Calculated properties

- tetragonal Sc₂Ru [I4/mcm, no. 140], spin-unpolarized: DFT (PBE) formation energy -0.43 eV/atom
- BeB2O4 [I-42d]: r2SCAN meta-GGA formation energy -2.58 eV/atom
- orthorhombic NbOCl₂F [Cmcm, no. 63]: r2SCAN+rVV10 formation energy -2.42 eV/atom
- orthorhombic CuAlSeS [I2₁2₁2₁, no. 24]: r2SCAN+rVV10 formation energy -0.84 eV/atom